Simulation summary

1. ordered Mg0.5Zn0.5S(110) [Pna2_1], terminated by ZnS over ZnS, from the bulk band edges: DFT (r2SCAN) electron affinity χ 3.33 eV
2. Sr2FeTaO6 [P21/c], (001) surface, ending in 2 O over FeTa, from the bulk band edges: hybrid DFT (HSE06) electron affinity χ 3.37 eV
3. C6H18N2O6S2Zn(110) [C2/c], terminated by H over C, O (out of HO), H (out of HO), Zn and S, from the bulk band edges: r²SCAN+rVV10 electron affinity χ 1.17 eV
4. thallium tetrafluoroborate (TlBF4) [Pnma], (001) surface plane, terminated by F over F and Tl, from the bulk band edges: DFT (r2SCAN) electron affinity χ 2.11 eV
5. antifluorite rubidium oxide(110) [Fm-3m], terminated by Rb2O over Rb2O, from the bulk band edges: hybrid DFT (HSE06) electron affinity χ 0.04 eV
6. KNaTeO3·3H2O(11-20) [P31c], terminated by H over O (out of O3H), H, O (out of OH) and H, from the bulk band edges: DFT (r2SCAN) electron affinity χ 1.09 eV
7. LuYO3 [C2], (21-1) surface, ending in 3 O over 3 O and 3 O, from the bulk band edges: hybrid DFT (HSE06) electron affinity χ 1.33 eV
8. Ca2SiF8(001) [C2/m], terminated by Ca over 3 F, from the bulk band edges: DFT (r2SCAN) electron affinity χ -0.62 eV
9. SrPdO3(111) [C222_1], terminated by O over SrO, from the bulk band edges: hybrid DFT (HSE06) electron affinity χ 3.61 eV
10. Mg2GaVN4(010) [Pmn2_1], terminated by Mg2N2 over GaVN, from the bulk band edges: hybrid DFT (HSE06) electron affinity χ 1.72 eV
11. Li7NbO6(0001) [R3], terminated by 3 Li over 3 O and Li, from the bulk band edges: hybrid DFT (HSE06) electron affinity χ -0.19 eV
12. CuInTeS [I212121], (001) surface, ending in half a plane of Te over In, from the bulk band edges: hybrid DFT (HSE06) electron affinity χ 3.87 eV
13. Tl2Pb(SeO4)2(10-11) [R-3m], terminated by half a layer of Pb over Tl, from the bulk band edges: hybrid DFT (HSE06) electron affinity χ 1.89 eV
14. α-ferric oxide(10-11), terminated by O over Fe, from the bulk band edges: hybrid DFT (HSE06) electron affinity χ 4.18 eV; vs experiment: Fe2O3 (α, R-3c): electron affinity 4.5 eV
15. SrSnGeO5(130) [C2/c], terminated by 2 O over O, from the bulk band edges: DFT (r2SCAN) electron affinity χ 4.16 eV
16. ruarsite (RuAsS), (100) surface plane, terminated by S over Ru, from the bulk band edges: hybrid DFT (HSE06) electron affinity χ 5.05 eV
17. Ge4As2Te7(0001) [R-3m], terminated by Te over As, from the bulk band edges: hybrid DFT (HSE06) electron affinity χ 4.04 eV
18. lithium hydrogen selenite (LiHSeO3) [P2_12_12_1], (010) surface plane, terminated by O over O and LiH, from the bulk band edges: hybrid DFT (HSE06) electron affinity χ 1.26 eV
19. Ba3(BO3)As(11-24) [P6_3/mmc], terminated by BaO over BaBOAs, from the bulk band edges: DFT (r2SCAN) electron affinity χ 0.88 eV
20. ScCrN2(10-11) [R-3m], terminated by half a layer of Cr over N, from the bulk band edges: hybrid DFT (HSE06) electron affinity χ 2.26 eV
21. chromium nitride (CrN) [Immm], (101) surface plane, terminated by N over Cr, from the bulk band edges: hybrid DFT (HSE06) electron affinity χ 5.09 eV
22. Na3As-type lithium phosphide(10-10), terminated by half a layer of Li over Li2P, from the bulk band edges: DFT (r2SCAN) electron affinity χ 1.97 eV
23. calcium metagermanate wollastonite(01-1), terminated by O over O and O, from the bulk band edges: hybrid DFT (HSE06) electron affinity χ 2.90 eV
24. wurtzite AlP [P63mc], (11-20) surface, ending in AlP over AlP, from the bulk band edges: hybrid DFT (HSE06) electron affinity χ 3.40 eV